{"compound": "Rh3Er2Si", "space_group": "No. 166", "system": "(0001) face, terminated by Si over Er and, on the other side, terminated by Er over 3 Rh", "method": "r2SCAN", "average surface formation energy [J/m^2]": 2.00, "average isotropic surface stress (positive = tensile) [N/m]": 3.7}
{"compound": "AuLuSi", "space_group": "No. 187", "system": "(10-10) face, terminated by half a plane of Lu over Au and, on the other side, terminated by half a plane of Lu over Si", "method": "r2SCAN", "average surface formation energy [J/m^2]": 1.69, "average isotropic surface stress (positive = tensile) [N/m]": -0.3}
{"compound": "ScRuGe", "space_group": "P-62m", "system": "(11-20) surface, ending in 2 Ru over 3 Ge and, on the other side, ending in Ru over 2 Sc", "method": "r2SCAN", "average surface formation energy [J/m^2]": 2.12, "average isotropic surface stress (positive = tensile) [N/m]": 0.8}
{"compound": "PdIrMg4La2", "space_group": "No. 38", "system": "(100) face, terminated by Mg over LaIr and, on the other side, terminated by Mg over LaPd", "method": "r2SCAN", "average surface formation energy [J/m^2]": 0.93, "average isotropic surface stress (positive = tensile) [N/m]": 1.1}
{"compound": "ordered Ga0.75Al0.25Sb", "space_group": "No. 215", "system": "(210) face, terminated by half a plane of Ga over half a plane of Sb, Ga (out of GaAl) and 2 Sb and, on the other side, terminated by Al (out of GaAl) over half a plane of Sb, half a plane of Ga and 2 Sb", "method": "r2SCAN+rVV10", "average surface formation energy [J/m^2]": 0.86, "average isotropic surface stress (positive = tensile) [N/m]": 0.4}
{"compound": "MnCoSb", "space_group": "Fm-3m", "system": "(111) surface, ending in 4 Mn over Co and, on the other side, ending in Co over 4 Sb", "method": "r2SCAN", "average surface formation energy [J/m^2]": 1.27, "average isotropic surface stress (positive = tensile) [N/m]": 0.6}
{"compound": "AuCu4Er", "space_group": "No. 216", "system": "(110) face, terminated by 2 Cu over ErCu2Au and, on the other side, terminated by ErCu2Au over 2 Cu", "method": "r2SCAN", "average surface formation energy [J/m^2]": 1.68, "average isotropic surface stress (positive = tensile) [N/m]": 1.3}
{"compound": "HgAg2GeTe3Se", "space_group": "No. 8", "system": "(110) face, terminated by half a plane of Hg over Te", "method": "r2SCAN+rVV10", "average surface formation energy [J/m^2]": 0.36, "average isotropic surface stress (positive = tensile) [N/m]": 0.0}
{"compound": "Zr2Ta3Ir", "space_group": "P63/mmc", "system": "(10-11) surface, ending in Ir over Ta and, on the other side, ending in Ta over Zr", "method": "r2SCAN", "average surface formation energy [J/m^2]": 2.70, "average isotropic surface stress (positive = tensile) [N/m]": 2.3}
{"compound": "Mn2CoGe", "space_group": "Imm2", "system": "(001) surface, ending in MnGe over MnCo and, on the other side, ending in MnCo over MnGe", "method": "r2SCAN", "average surface formation energy [J/m^2]": 1.42, "average isotropic surface stress (positive = tensile) [N/m]": 1.3}
{"compound": "La5Tl3", "space_group": "I4/mcm", "system": "(110) surface, ending in La2Tl2 over 2 La and, on the other side, ending in 2 La over Tl", "method": "r2SCAN", "average surface formation energy [J/m^2]": 0.92, "average isotropic surface stress (positive = tensile) [N/m]": 0.7}
{"compound": "Cu4Hf3Si2", "space_group": "No. 189", "system": "(11-21) face, terminated by 2 Si over 2 Hf and, on the other side, terminated by 2 Cu over Hf", "method": "r2SCAN", "average surface formation energy [J/m^2]": 2.06, "average isotropic surface stress (positive = tensile) [N/m]": 1.7}
{"compound": "Ir5FeMg2B2", "space_group": "No. 127", "system": "(110) face, terminated by 2 Fe over MgIr2 and, on the other side, terminated by MgIr2 over B", "method": "r2SCAN", "average surface formation energy [J/m^2]": 2.29, "average isotropic surface stress (positive = tensile) [N/m]": 2.7}
{"compound": "Sr3FeRhO7", "space_group": "I4mm", "system": "(103) surface, ending in O over O and, on the other side, ending in FeO over Sr", "method": "r2SCAN", "average surface formation energy [J/m^2]": 1.33, "average isotropic surface stress (positive = tensile) [N/m]": -0.1}
{"compound": "La5Cu4AuAl15", "space_group": "I4mm", "system": "(1110) surface, ending in Cu4Au over La5Al10 and, on the other side, ending in 5 Al over La5Al10", "method": "r2SCAN", "average surface formation energy [J/m^2]": 1.28, "average isotropic surface stress (positive = tensile) [N/m]": 0.9}
{"compound": "Ni4FeS4", "space_group": "I-42m", "system": "(101) surface, ending in Ni over S, Ni, S and NiFe and, on the other side, ending in S over Ni, S and NiFe", "method": "r2SCAN", "average surface formation energy [J/m^2]": 0.68, "average isotropic surface stress (positive = tensile) [N/m]": -1.0}
{"compound": "Al2Zn3Y3", "space_group": "No. 63", "system": "(001) face, terminated by Y over Al and, on the other side, terminated by YZn over Y", "method": "r2SCAN", "average surface formation energy [J/m^2]": 1.18, "average isotropic surface stress (positive = tensile) [N/m]": 1.0}
{"compound": "Mg6Si2N", "space_group": "No. 225", "system": "(100) face, terminated by Mg4N over Mg2Si2 and, on the other side, terminated by Mg2Si2 over Mg4N", "method": "r2SCAN", "average surface formation energy [J/m^2]": 1.06, "average isotropic surface stress (positive = tensile) [N/m]": 1.1}
{"compound": "PtNi3Y4", "space_group": "No. 6", "system": "(001) face, terminated by Y over Ni, Ni, Y, Y and Ni and, on the other side, terminated by Y over Pt", "method": "r2SCAN", "average surface formation energy [J/m^2]": 1.44, "average isotropic surface stress (positive = tensile) [N/m]": 1.8}
{"compound": "AlZn2Rh4Ti", "space_group": "No. 123", "system": "(101) face, terminated by 2 Zn over 2 Rh and, on the other side, terminated by 2 Rh over TiAl", "method": "r2SCAN", "average surface formation energy [J/m^2]": 2.57, "average isotropic surface stress (positive = tensile) [N/m]": 2.1}
{"compound": "Ti2NiO5", "space_group": "No. 63", "system": "(001) face, terminated by NiO over O and, on the other side, terminated by O over TiO", "method": "r2SCAN+U", "average surface formation energy [J/m^2]": 0.98, "unoccupied surface-state position below the conduction band edge [eV]": 0.24, "average isotropic surface stress (positive = tensile) [N/m]": -0.1}
{"compound": "In11MgBa", "space_group": "No. 12", "system": "(021) face, terminated by half a plane of In over In and MgIn3 and, on the other side, terminated by half a plane of In over BaIn4", "method": "r2SCAN", "average surface formation energy [J/m^2]": 0.40, "average isotropic surface stress (positive = tensile) [N/m]": 0.9}
{"compound": "G-phase Ta6Fe16Si7", "space_group": "Fm-3m", "system": "(100) surface, ending in 4 Fe over 4 Fe and Ta and, on the other side, ending in Ta4Si3 over 4 Fe", "method": "r2SCAN", "average surface formation energy [J/m^2]": 2.50, "average isotropic surface stress (positive = tensile) [N/m]": 2.7}
{"compound": "L21 MnRu2Si", "system": "(111) face, terminated by Ru over Si and, on the other side, terminated by Mn over Ru", "method": "r2SCAN", "average surface formation energy [J/m^2]": 2.73, "average isotropic surface stress (positive = tensile) [N/m]": 4.1}
{"compound": "ZnCu2SiTe3S", "space_group": "No. 8", "system": "(11-1) face, terminated by half a plane of Zn over S and, on the other side, terminated by half a plane of Zn over Te", "method": "r2SCAN", "average surface formation energy [J/m^2]": 0.40, "average isotropic surface stress (positive = tensile) [N/m]": -0.1}
{"compound": "Ir4Ca3Si4", "space_group": "No. 217", "system": "(100) face, terminated by 2 Ir over 2 Si and, on the other side, terminated by 3 Ca over 2 Ir", "method": "r2SCAN", "average surface formation energy [J/m^2]": 1.65, "average isotropic surface stress (positive = tensile) [N/m]": 0.5}
{"compound": "Ru3Hf2Sb2", "space_group": "No. 160", "system": "(01-15) face, terminated by Hf over Ru and Sb and, on the other side, terminated by Sb over Ru and Hf", "method": "r2SCAN", "average surface formation energy [J/m^2]": 1.92, "average isotropic surface stress (positive = tensile) [N/m]": 1.7}
{"compound": "AlGaCu2S4", "space_group": "No. 82", "system": "(101) face, terminated by Cu over S, Cu, S and Ga and, on the other side, terminated by S over Al, S and Ga", "method": "r2SCAN", "average surface formation energy [J/m^2]": 0.64, "average isotropic surface stress (positive = tensile) [N/m]": -0.2}
{"compound": "Sb2AsSe", "space_group": "No. 8", "system": "(100) face, terminated by Sb over Se and, on the other side, terminated by Sb over As", "method": "r2SCAN+rVV10", "average surface formation energy [J/m^2]": 0.31, "work of cleavage [meV/Å²]": 38.5, "average isotropic surface stress (positive = tensile) [N/m]": -0.2}
{"compound": "La3SbSe6", "space_group": "No. 36", "system": "(021) face, terminated by 2 Se over La and, on the other side, terminated by Se over Sb", "method": "r2SCAN+rVV10", "average surface formation energy [J/m^2]": 0.47, "average isotropic surface stress (positive = tensile) [N/m]": 0.5}
{"compound": "B20 iron germanide", "system": "(111) face, terminated by half a plane of Fe over Ge", "method": "r2SCAN", "average surface formation energy [J/m^2]": 1.25, "average isotropic surface stress (positive = tensile) [N/m]": 1.6}
{"compound": "La3Pt3Bi4", "space_group": "I-43d", "system": "(211) surface, ending in Bi over La and, on the other side, ending in La over Bi", "method": "r2SCAN+rVV10", "average surface formation energy [J/m^2]": 1.01, "average isotropic surface stress (positive = tensile) [N/m]": 1.0}